Simulation summary

When a Pbcn HfO2 (001) slab in vacuum (6 cation layers) (indexed with a = 4.9 Å, b = 5.7 Å, c = 5.2 Å, no adsorbates) is calculated with r²SCAN+rVV10 (remark: not checked against measurements), the mean QTAIM charge of the cations in cation plane 1 from the surface (top and bottom averaged) is 2.59 e, the mean QTAIM charge of the cations in cation plane 2 from the surface (top and bottom averaged) is 2.66 e and the mean QTAIM charge of the cations in cation plane 3 from the surface (top and bottom averaged) is 2.67 e.

When a freestanding (111)-oriented cubic Fm-3m ZrO2 thin film with a thickness of 5 cation layers (both faces clean, not allowed to lower its symmetry) is calculated with r²SCAN+rVV10 (remark: not checked against measurements; keeps its phase only while its symmetry is held), the mean QTAIM charge of the cations in cation plane 1 from the surface (top and bottom averaged) is 2.69 e, the mean QTAIM charge of the cations in cation plane 2 from the surface (top and bottom averaged) is 2.72 e and the mean QTAIM charge of the cations in cation plane 3 from the surface (top and bottom averaged) is 2.72 e.

When a vacuum-separated Hf0.5Zr0.5O2 (100) slab containing 6 cation planes and constructed from the non-centrosymmetric orthorhombic structure (space group Pca2_1) (c as the polar axis, Hf layers alternating with Zr layers, each surface carrying 2 adsorbed H2O per 26 Å²) is calculated with r²SCAN+rVV10 (remark: not checked against measurements), the average cation Bader charge in cation layer 1 (counted from the positive polar surface) is 2.66 e, the average cation Bader charge in cation layer 2 (counted from the positive polar surface) is 2.67 e, the average cation Bader charge in cation layer 3 (counted from the positive polar surface) is 2.67 e, the average cation Bader charge in cation layer 4 (counted from the positive polar surface) is 2.67 e, the average cation Bader charge in cation layer 5 (counted from the positive polar surface) is 2.67 e and the average cation Bader charge in cation layer 6 (counted from the positive polar surface) is 2.69 e.